Calculated properties

Task: estimate the GAM result for GaCo4V2Mn in I4mm, no. 107 (remark: doubtful: it includes the strain energy of another functional's geometry).
Answer: ΔE_mix vs. I4/mmm Mn3Co4Ga and I4/mmm V3Co4Ga -36.49 meV/atom